Computed values

| crystal | symmetry | case | functional | remark | smallest eigenvalue of the on-site force-constant matrix of Cr [eV/Å²] | middle eigenvalue of the on-site force-constant matrix of Cr [eV/Å²] | on-site IFC of Cr (stiffest axis) [eV/Å²] |
|---|---|---|---|---|---|---|---|
| 3C-SiC | F-43m | Cr on C's site, charge +2, 2 unpaired electrons, Cr relaxed off the site, like an interstitial beside a vacancy | PBEsol | from a small supercell, whose images affect the defect strongly; the force constants are rough; sensitive to a small gap between the defect's levels | 18.2 | 26.5 | 29.4 |
| corundum-type Ga2O3 | - | Cr_Ga center, neutral defect with 3 unpaired electrons | HSE06 | - | 23.4 | 25.2 | 25.2 |